{"compound": "MgO (magnesium oxide)", "space_group": "Fm-3m", "system": "Hᵢ–Na_{Mg} center, charge -1, spin 1/2, about C3v symmetry, nucleus: Mg with 6 O at 2.05 to 2.14 Å, 3.45 Å from the atom with the most spin, mean of 6 alike", "method": "DD-PBE0 on HSE06 geometries", "remark": "this charge is never the stable one", "quadrupole coupling eQVzz/h of ²⁵Mg [MHz]": -2.67, "net spin on the atom (in its Voronoi cell) [electrons]": 0.001}